Computed values

crystal & case & functional & remark & mean internuclear distance r of the bonds taking part in the stretch [Å] \\
\hline
a-SiO$_{2}$ (4.1 OH/nm²) & band of the antisymmetric C-H stretch of CH2 bonded to C and N (one mode per cell) at the reacting site after the step O-H* + (O)2Hf(NEtMe)2* → (O)3Hf(NEtMe)* + HNEtMe (earlier: Hf(NEtMe)4 binds at O-H and loses NEtMe as HNEtMe, then the grafted group loses NEtMe as HNEtMe to another O-H), computational cell 1.5 nm² in area & PBEsol & one small patch, and a learned potential made the glass; the product may have lower forms & 1.108 \\